Calculated properties

Q: What does HSE06 give for the O_i defect in hexagonal MoTe2?
A: The nearest-neighbour distance dNN of O (neighbour: Mo), charge -1 is 2.07 Å.